First-principles data

formula & symmetry & system & method & remark & result \\
\hline
HfO$_2$($\bar{1}$11) (monoclinic, hydroxylated, 2.3 terminal OH nm⁻² + 2.3 bridging OH nm⁻²) & - & N atom (bonded to 2 C and Zr, and to Hf of the surface; one of 2 alike) of intact adsorbed Zr(NMe2)4, coverage 0.76 per nm² & r2SCAN on r2SCAN+rVV10 geometries & at best metastable, as a reacted form is lower & Bader charge on N in the ground state -1.27 e; q$_{Bader}$(N) with the core hole (hole charge included) -1.20 e; ΔN$_{Bader}$ of the adsorbate (core-hole state minus ground state, overestimates charge transfer) 0.21; full span of initial-state N 1s XPS shifts within the set of like atoms (highest − lowest) 0.06 eV \\
amorphous In$_2$O$_3$ & - & O atom (bonded to 4 In at 2.15 to 2.32 Å), defect-free, quenched sample 1 & r2SCAN with semicore states & such values missed their lab check; a learned potential made the glass; the sign means little, as η is near 1 & NQCC C_Q for ¹⁷O -1.34 MHz \\
anatase TiO2 with 6 Zr for Ti in 8 formula units & - & one quasi-random cell, stress-free, space group P-1, the ideal anatase cell's axes a ≤ b & DFT (PBEsol) & the same calculation in PBEsol on the r2SCAN+rVV10 structure missed its lab check & clamped-ion permittivity ε$_∞$,a 5.04; ε$_∞$ along b 5.08; optical permittivity ε$_∞$ along c 4.72 \\
non-crystalline Al$_2$O$_3$ carrying 7.2 OH per nm² of surface & - & surface O atom (bonded to 2 H and Al; donating an H bond to I; 0.1 Å below the adsorbate-free surface's top heavy atom) beside reacted HI (split into I (with no bond to the surface) and H (on O)), coverage 0.90 per nm² & r2SCAN on r2SCAN+rVV10 geometries & one small patch, and a learned potential made the glass; the surface is metastable, as it has a lower form; other products may be lower & Bader charge on O in the ground state -1.43 e; q$_{Bader}$(O) with the core hole (hole charge included) -1.02 e \\
Si-terminated MnP-type RhSi(011) with Ge substituted for one Rh atom 0.5 Å below the surface & - & axes b < a < c, Ge relaxes off the site & r2SCAN+rVV10 on rescaled rev-vdW-DF2 geometries & the same calculation in rev-vdW-DF2 missed its lab check on pure metals; metastable, as the impurity lies lower away from the site & ΔE$_{sub}$ (Ge from Ge(s), Rh to Rh(s)) 1.84 eV \\
wurtzite AlN with Sc on 16.7% of the cation sites & - & stress-free, one quasi-random Al40Sc8N48 cell, single domain & HSE06 hybrid DFT & - & d$_{33}$ 10.7 pm/V; d$_{31}$ -4.1 pm/V; d$_{15}$ -2.5 pm/V; effective piezoelectric coefficient d33,f of a clamped film along c 7.11 pm/V \\
amorphous MoO$_3$ with 4.1 × 10¹⁴ OH/cm² (model of Mo native oxide) & - & reaction O-H* + MoCl5 → O-MoCl4* + HCl at a full inhibitor layer of 3-hexyne (bound by hexyne + H* → C6H11*; 2.7 per nm²), less one molecule per cell,, 1.46 nm² cell & rev-vdW-DF2//r2SCAN+rVV10 & not checked against measurements; from a constrained structure, not a true saddle; one patch of a glass that a learned potential made; the constraint may raise the top; the products lie above the transition state & transition-state energy referenced to the reactants at infinite separation -0.34 eV; change in transition-state energy on inhibition, inhibited minus uninhibited, most favourable site on each surface -0.12 eV \\
fcc Cu(111)/N-terminated NaCl-type TiN(111) (15 atomic layers)/fcc Cu(111) stack & - & listed from the bottom up, matched at 13:9:13 surface cells, strained by up to 1%, each crystal's close-packed rows turned from the last one's by 14° then 14°, the two leads aligned & LAK + Landauer transport & the same calculation in r2SCAN missed its lab check on sharp joins of pure metals; an idealized interface & specific resistance (resistance × area) 3.10 fΩ m²; R̄ 77.6 %; ballistic Landauer conductance per unit area 0.2505 ×10¹⁵ S/m² \\
one additional Li atom in an amorphous borosilicate network with four B atoms per 15 Si atoms & - & charge 0, mean over cells' lowest sites & HSE06 on r2SCAN geometries & not checked against measurements; the glass is a bond-switching model; charge or spin leaves the guest in some cells & solution energy (atomic Li reference) -0.86 eV \\
SrHg$_2$ & Imma & r2SCAN structure, axes a < b < c & HSE06 + Boltzmann transport with a constant relaxation time & the same calculation in r2SCAN missed its lab check on Hall coefficients for a constant mean free path; a component's sign depends on the scattering that is assumed & normal Hall coefficient at 295 K (low field along a, negative for n-type conduction) 2.86 ×10⁻¹⁰ m³/C; ordinary Hall effect (OHE) coefficient in a weak b-axis magnetic field at 295 K (negative for electrons) 16.8 ×10⁻¹⁰ m³/C; ordinary weak-field Hall coefficient at 295 K with the field along the c axis (negative for electron-like carriers) 1.95 ×10⁻¹⁰ m³/C; directional mean of the ordinary Hall coefficient for ω$_{cτ}$ ≪ 1 at 295 K (R$_H$ < 0 for electrons) 7.19 ×10⁻¹⁰ m³/C \\
normal spinel magnesium aluminate & - & Cu$_{\mathrm{Mg}}$ center & HSE06 hybrid DFT & - & nearest-neighbor Cu-O distance (charge state +1) 1.87 Å; off-center displacement of Cu (charge state +1) 0.05 Å; nearest-neighbor Cu-O distance (charge state 0) 1.92 Å; off-center displacement of Cu (charge state 0) 0.02 Å; nearest-neighbor Cu-O distance (charge state -1) 2.02 Å; off-center displacement of Cu (charge state -1) 0.01 Å \\
NaCl-type AlN with 12.5% Mg and 12.5% Zr substitution on the cation sublattice & - & stress-free, one quasi-random Al36Mg6Zr6N48 cell & r2SCAN+rVV10 & - & mean atomic charge of Al from Bader analysis 2.53 e; mean atomic charge of Zr from Bader analysis 2.36 e; mean atomic charge of Mg from Bader analysis 1.71 e; mean atomic charge of N from Bader analysis -2.41 e \\
clean Si(001)-2×1 & - & reaction SbH3(g) → SbH2* + H* (dissociative adsorption) at neighbouring atoms of two dimers in one row (bare Si and bare Si), 2.36 nm² cell & transition-state theory on r2SCAN+rVV10 & this method missed its lab check on barriers; a state with two lone dangling bonds may have a lower, spin-polarized form & log10 of the number of barrier crossings per second per free site from the gas at 1 Torr, 1000 °C 4.2 \\
amorphous indium gallium oxide with an atomic In:Ga ratio of 3:1 & - & O atom (bonded to 1 In and 2 Ga; 3.20 Å from the defect) at interstitial H (charge -1; as H on metal; nearest metals Ga at 1.5 Å, Ga at 3.0 Å, In at 3.0 Å, Ga at 3.1 Å and Ga at 3.2 Å) & r2SCAN meta-GGA & such values missed their lab check; a learned potential made the glass; usually not the lowest form at this charge & NQCC C_Q for ¹⁷O 5.70 MHz; asymmetry η$_Q$ of the quadrupole coupling tensor 0.25 \\
non-crystalline TiO$_2$ with 4.1 surface OH groups per square nanometer & - & reaction Mo(NtBu)2(NMe2)2 → Mo(NtBu)2(NMe2)* + NMe2* (Mo(NtBu)2(NMe2)2 = bis(tert-butylimido)bis(dimethylamido)molybdenum), 1.46 nm² cell, gas at 10 Pa & transition-state theory on r2SCAN+rVV10 & this method missed its lab check on sticking probabilities; a higher saddle may lie on the way; a lower path may exist; one patch of a glass that a learned potential made; the saddle covers only part of the step; the saddle may be that of another motion; with estimated vibrations & log₁₀ of the Arrhenius prefactor for the surface reaction starting from the adsorbed state, in s⁻¹, at 250 °C 14.9; log10 k$_{fwd}$ (k$_{fwd}$ in s⁻¹, adsorbed reactant) at 250 °C 11.6 \\
gas-phase dissociation GaMeBr2 → GaBr2 + CH3 & - & - & CCSD(T)//ωB97X-D3(BJ) & not checked against measurements & BDE at 0 K 3.16 eV \\
amorphous SiC:H with a hydrogen content of 42 at.% (simulation cell Si$_{40}$C$_{44}$H$_{60}$) & - & reaction Si-C + HF → Si-F + H-C of one molecule with one Si-C bond, at one 1.95 Å bond picked as typical, with the attacked Si bonded to 1 H and 3 C, and the leaving C to 4 Si at angles of 108°, 109° and 110° to the bond & r2SCAN+rVV10 & this method missed its lab check on reaction energies; the glass is a bond-switching model & Δ$_r$G at 25 °C and gas partial pressures of 1 bar each -0.27 eV; Δ$_r$G at 400 °C and gas partial pressures of 1 bar each 0.33 eV; Δ$_r$G at 900 °C and gas partial pressures of 1 bar each 1.11 eV \\
amorphous SiO2 with 4.1 OH per nm² & - & reaction [CHO2]* + Ru(tmm)(CO)3 → [CHO2]Ru(tmm)(CO)2* + CO (Ru(tmm)(CO)3 = tricarbonyl(trimethylenemethane)ruthenium) at a full inhibitor layer of HCOOH (bound by HCOOH + OH* → CHO2* + H2O; 4.1 per nm²), less one molecule per cell,, 1.45 nm² cell, gas at 10 Pa & transition-state theory on optB88-vdW//r2SCAN+rVV10 & not checked against measurements; an unconfirmed saddle; one patch of a glass that a learned potential made; the slab has a lower form; with estimated vibrations & log10(r$_{net}$ / s⁻¹) per site at 150 °C, competing reactions neglected -12.8; log10(r$_{net}$ / s⁻¹) per site at 250 °C, competing reactions neglected -10.7; log10(r$_{net}$ / s⁻¹) per site at 350 °C, competing reactions neglected -9.2 \\
hydroxylated wz-ZnO(0001) (5.6 μ-OH nm⁻²) & - & O atom (in C2H5O3Zn; bonded to 2 O) of the adsorbed product of the step O-ZnEt* + O3 → O-Zn(OOOEt)* (earlier: ZnEt2 binds at O-H and loses Et as C2H6), coverage 0.92 per nm² & r2SCAN on r2SCAN+rVV10 geometries & the slab has an unscreened polarization field; the product may have lower forms; less sure, as electrons probably drifted into a level that the hole pulls down & q$_{Bader}$(O) with the core hole (hole charge included) 0.00 e; ΔN$_{Bader}$ of the adsorbate (core-hole state minus ground state, overestimates charge transfer) 0.35 \\
rock-salt MgO supercell with 2 of its 16 Mg atoms replaced by Ca & - & one quasi-random cell, stress-free & DFT (PBEsol) & not checked against measurements & energy relative to 0.875 rock-salt MgO + 0.125 rock-salt CaO 89.2 meV per formula unit \\
Mo(NH3)(PF3) adsorbed on Mo/N-terminated β-Mo2N(001) & - & - & rev-vdW-DF2 & this method missed its lab check; some starts fell apart, so it may be short-lived & E$_{form}$ (ref. Mo(s), HF(g), PH$_3$(g), NH$_3$(g), H$_2$(g)) -2.07 eV \\
InGaZnO$_4$ quenched into the amorphous state at 3 K ps⁻¹ & - & H atom (neighbours Ga at 1.65 Å (which has 3 O), Zn at 1.70 Å (3 O); nearest O at 2.52 and 2.75 Å) at an O vacancy holding two H (charge +2; as one H on metal and a hydroxyl; the missing O was bonded to 1 In, 1 Ga and 2 Zn; nearest metals Ga at 1.9 Å, Zn at 2.1 Å, Zn at 2.5 Å, In at 2.6 Å and Ga at 3.5 Å) & r2SCAN meta-GGA & such values missed their lab check, which had only other elements; a learned potential made the glass; includes a lasting rearrangement of the glass & quadrupolar coupling C_Q(²H) 0.079 MHz; asymmetry η$_Q$ of the quadrupole coupling tensor 0.27 \\
Si on Mo's site in free-standing monolayer 2H-MoTe2 & - & - & r2SCAN+rVV10 + spin-orbit coupling & such values missed their lab check & (2+/+) double donor level above the valence band -0.67 eV; (2+/+) double donor level below the conduction band 1.71 eV; ε(+2/+1) vs. vacuum -5.61 eV; (+/0) donor level above the valence band -0.09 eV; (+/0) donor level below the conduction band 1.13 eV; ε(+1/0) vs. vacuum -5.03 eV \\
Ru(0001) with one Ru atom 2.1 Å below the surface replaced by Ga & - & - & rev-vdW-DF2 & this method missed its lab check on pure metals & substitution energy of Ga for Ru (Ga referenced to gas-phase GaH$_3$ minus 3/2 H$_2$, Ru to solid Ru) -1.57 eV; solute segregation energy (zero at the corresponding site 4.2 Å deep, negative where this site is more stable) -0.09 eV \\